First-principles data

r2SCAN predicts that Cu_Zn in orthorhombic Ba2ZnSi3 (Fmmm) (1 out of 4) has a lattice constant a of 8.345 Å, a lattice constant b of 10.23 Å, a lattice constant c of 14.46 Å, a mean distance from the doped site to its 3 nearest neighbours of 2.366 Å and a change in volume per atom of -0.535 %.
HSE06 gives rhombohedral ScTl2InBr6 (R3) a lattice constant a of 8.028 Å and a lattice constant c of 20.30 Å.
r2SCAN gives Au substituting for Ni (16-fold site) in NbNi5 (F-43m) (20% Au) a lattice constant a of 6.682 Å, a mean distance from the doped site to its 16 nearest neighbours of 2.801 Å and a change in volume per atom of 7.188 %.
r2SCAN predicts that MgZn5O6 (P-4m2) has a lattice constant a of 3.227 Å and a lattice constant c of 13.60 Å.
r2SCAN predicts that Co_Pd in monoclinic LaPdAl11 (C2/m) (1 out of 4) has a lattice constant a of 5.197 Å, a lattice constant b of 12.73 Å, a lattice constant c of 7.194 Å, a mean distance from the doped site to its 10 nearest neighbours of 2.614 Å and a change in volume per atom of -0.848 %.
PBEsol predicts that As substituting for Co in TaCo2 (Fd-3m) (1 in 16) has a lattice constant a of 6.663 Å, a mean distance from the doped site to its 6 nearest neighbours of 2.362 Å and a change in volume per atom of 0.878 %.
r2SCAN predicts that Ca_Mg (next to 2 Cu, 2 La and 8 Mg) in hexagonal Mg4LaCu (P-62m) (1 out of 24) has a lattice constant a of 10.44 Å, a lattice constant c of 4.531 Å, a mean distance from the doped site to its 12 nearest neighbours of 3.247 Å and a change in volume per atom of 1.577 %.
PBEsol gives GaAlSb2 (Cm) a lattice constant a of 7.515 Å, a lattice constant b of 4.347 Å, a lattice constant c of 14.40 Å, a density of 4.880 g/cm³, a mean distance to the nearest neighbour of 2.654 Å and a mean distance from Sb to its 4 nearest neighbours of 2.659 Å.
r2SCAN predicts that Rb_Sr in Sr-åkermanite (Sr2MgSi2O7) (P-421m) (1 out of 8) has a lattice constant a of 8.065 Å, a lattice constant c of 5.193 Å, a mean distance from the doped site to its 8 nearest neighbours of 2.864 Å and a change in volume per atom of 1.867 %.
r2SCAN predicts that tetragonal Rb2IrClBr5 (I4mm) has a lattice constant a of 7.325 Å, a lattice constant c of 10.42 Å, a density of 4.741 g/cm³, a mean distance to the nearest neighbour of 2.717 Å and a mean distance from Rb to its 12 nearest neighbours of 3.673 Å.
r2SCAN gives Sb substituting for Fe (15-fold site) in Fe5Si3 (P63/mcm) (1 in 20) a lattice constant a of 6.787 Å, a lattice constant c of 4.654 Å, a mean distance from the doped site to its 15 nearest neighbours of 2.876 Å and a change in volume per atom of 2.685 %.
r2SCAN predicts that Sn_Nb (next to 9 Nb and 5 Ta) in monoclinic Ta2Nb5 (C2/m) (1 out of 20) has a lattice constant a of 9.905 Å, a lattice constant b of 4.699 Å, a lattice constant c of 5.484 Å, a mean distance from the doped site to its 14 nearest neighbours of 3.100 Å and a change in volume per atom of 0.632 %.